Computed values

crystal & space group & system & functional & remark & result \\
\hline
Sn₂SiGeO₈ & I4̄m2, No. 119 & - & DFT-r2SCAN & - & C44 78.13 GPa; Poisson's ratio (Hill) 0.318; speed of sound (longitudinal, polycrystalline) 7.547 km/s; shear sound speed (polycrystalline) 3.900 km/s; Debye temperature derived from elastic moduli 583.9 K \\
EuIn4 & - & (110) film, about 9 Å thick & HISS & - & work function Φ 3.7 eV \\
MoNi2Si3 & R3m & (11-20) surface, 7.5 Å film & DFT-HSE06 & - & calculated energy gap 0.0 eV \\
ordered Ta₀.₈₁₂₅Nb₀.₁₈₇₅ & Amm2, No. 38 & neutral V_Ta (site 5 of 7), 32-atom simulation cell & DFT-PBEsol & doubtful & electronic DOS in a window of about ±0.4 eV centered on the Fermi energy 1.212 states/eV per atom \\